Calculated properties

Sc₂Au (Pnma)
functional: DFT-LDA
density: 7.96 g/cc
DOS at EF: 0.87 per eV per atom